crystal & space group & case & theory & remark & result \\
\hline
reaction of SiH3N(CH3)2 with CH3CH2OH to form SiH3OCH2CH3 and HN(CH3)2 in the gas phase & - & - & transition-state theory with Eckart tunneling on CCSD(T)//ωB97X-D3(BJ) & the same calculation in ωB97M-V missed its lab check on rates & log10 of the rate constant in cm³ molecule⁻¹ s⁻¹ (100 °C, high-pressure limit) -23.1; log10 of the rate constant in cm³ molecule⁻¹ s⁻¹ (200 °C, high-pressure limit) -21.5; log10 of the rate constant in cm³ molecule⁻¹ s⁻¹ (300 °C, high-pressure limit) -20.5; log10 of the rate constant in cm³ molecule⁻¹ s⁻¹ (400 °C, high-pressure limit) -19.7 \\
monoclinic ZrO2 & P21/c & Al on Zr's site next to C on O's site, in its lowest form at each charge & DD-r2SCAN & not checked against measurements & lowest principal value of the elastic dipole (positive if it expands the crystal) (charge +3, Fermi level at the valence band top) -3.4 eV; middle principal value of the elastic dipole (positive if it expands the crystal) (charge +3, Fermi level at the valence band top) 6.0 eV; highest principal value of the elastic dipole (positive if it expands the crystal) (charge +3, Fermi level at the valence band top) 10.1 eV \\
clean InAs(001) with the β2(2×4) reconstruction & - & reaction H2S(g) → SH* + H* (dissociative adsorption) at the two atoms of one dimer (bare As and bare As), for a top dimer in a 2.96 nm² periodic cell & r2SCAN+rVV10 & not checked against measurements & adsorption energy before reaction (negative if bound) -0.69 eV; reaction energy (from the separated reactants to the product) 0.13 eV \\
otherwise clean Ge(001)-2×1, with one P atom as the first atom's partner in its dimer & - & reaction Cl* + H* → HCl(g) (recombinative desorption) at neighbouring atoms of two dimers in one row (Ge-Cl and Ge-H), 2.56 nm² cell & rev-vdW-DF2//r2SCAN+rVV10 & r2SCAN+rVV10 missed its lab check on barriers & activation barrier 1.57 eV; reverse barrier (from the adsorbed products) 0.19 eV; overall barrier (largest rise from any state to a later one, desorption included) 1.71 eV \\